First-principles data

LDA run on Ba1 Ga1(100) slab (I4/mmm), d_slab = 7.3 Å finished: E_vac − EF = 2.20 eV